DFT results

r2SCAN+rVV10 predicts that monoclinic C15H14INO in P21, monoclinic has a nitrogen 2p occupation number per atom of 3.1, a VBM-referenced center of mass of the occupied N 2p partial DOS of -5.77 eV, an iodine 5p occupation number per atom of 4.9 and a VBM-referenced center of mass of the occupied I 5p partial DOS of -2.16 eV.